Calculated properties

L12 TaRh₃, Cu atom occupying a Ta lattice site (Cu_Ta), site fraction 1/8 by r2SCAN+rVV10 -> average DOS within approximately ±0.4 eV of the Fermi level 0.681 states/eV per atom
Ba8Pt5 in Amm2, neutral Ba vacancy (4-fold site), 26-atom cell by r2SCAN+SOC -> average DOS within approximately ±0.4 eV of the Fermi level 0.612 states/eV per atom
V₃W in Cmcm, (001) surface plane, film thickness 6.4 Å by DFT (PBEsol) -> work function Φ 4.94 eV
TbGa₂ in P6/mmm, (11-20) surface plane, film thickness 4.2 Å by r2SCAN meta-GGA (remark: doubtful: the cell isn't fully relaxed) -> magnetization M 2.12 μ_B/atom
Mg₈Ga in I4/mmm, (001) surface plane, film thickness 6.6 Å by r2SCAN meta-GGA -> surface energy γ 0.80 J/m²
Hf3In4 in P4/mbm, (100) surface, 15.2 Å film by HSE12 -> computed bandgap energy 0.00 eV
β-WP₂, S atom occupying a P lattice site (S_P) (4-fold site), site fraction 1/24 by DFT (PBEsol) -> substitution energy 0.30 eV
cabriite (Pd₂CuSn) by DFT (PBEsol) -> heat of formation -0.37 eV/atom
Ti₂NiPtAl₁₀ in I4/mmm by r2SCAN+rVV10 -> volume 15.7 Å3/atom
Sn₈GeSi₇ in P-4, neutral Sn monovacancy (V_Sn) (site 1 of 4), 32 atoms per supercell, pure elements as reference by SCAN (remark: doubtful: it includes the strain energy of another functional's geometry) -> defect formation enthalpy ΔH_f 3.32 eV
Zr₃Ir₂NiZn₂Ga in Cm, neutral Ga antisite on the Ir site (Ga_Ir), 27 atoms per supercell, pure elements as reference by HSE06 hybrid DFT (remark: doubtful: it includes the strain energy of another functional's geometry) -> defect formation enthalpy ΔH_f 0.83 eV
CoCrAs₂ in Pmn2₁, (100) surface plane, film thickness 6.9 Å by DFT-LDA -> work function Φ 4.92 eV
RhPO₅ in C2/c by r2SCAN-L -> average DOS within approximately ±0.4 eV of the Fermi level 0.557 states/eV per atom, largest atomic spin magnetic moment 0.007 μ_B
Cs2HgClBr3 in Immm by DFT-LDA -> computed maximum gap around the Fermi energy 0.964 eV, computed gap between the highest occupied and lowest unoccupied levels 0.964 eV
AgAu₃Hg₄Se₃S in P1 by SOGGA (remark: doubtful: the gap is so narrow that the bands may be inverted) -> orientationally averaged effective hole mass (harmonic average) 0.231 m_e
SnS in Cmc2₁, free-standing 2D crystal, 3L by DFT-LDA -> conduction band minimum below the vacuum level 3.71 eV; vs measured: SnS (Pnma): electron affinity = 3.65 eV (single crystal, 300 K, XPS and IPES)
Ru4CuAl5, (110) film, about 9 Å thick ({310} on the underlying cubic axes), with Pt for the outermost Ru by BEEF-vdW -> work function Φ 4.68 eV
Ti₂FeIn in P4/mmm by DFT-LDA (remark: doubtful: it includes the strain energy of another functional's geometry) -> heat of formation -0.32 eV/atom
HfTi₂N in Cmmm by mBEEF (remark: doubtful: it includes the strain energy of another functional's geometry) -> heat of formation -1.06 eV/atom
PbSn₄SeTe₄ in I4/mmm, (100) surface plane, film thickness 8.8 Å by r2SCAN meta-GGA -> conduction band minimum below the vacuum level 3.93 eV
KN2O2SF5 in P21/m, Cl substituting for S, 1 in 4 by r2SCAN+D3(BJ) -> computed maximum gap around the Fermi energy 1.437 eV, computed gap between the highest occupied and lowest unoccupied levels 1.437 eV
SrCaGa₄O₈ in Imm2, neutral O monovacancy (V_O) (site 2 of 3), 28 atoms per supercell, pure elements as reference by r2SCAN meta-GGA -> defect formation enthalpy ΔH_f 3.98 eV
VWMo₂Si₈ in Cmm2, (010) surface plane, film thickness 7.8 Å by r2SCAN meta-GGA -> average DOS within approximately ±0.2 eV of the Fermi level 0.519 states/eV per atom
CrPtNi₃ in C2/m, (100) surface plane, film thickness 12.7 Å by r2SCAN+rVV10 -> work function Φ 4.55 eV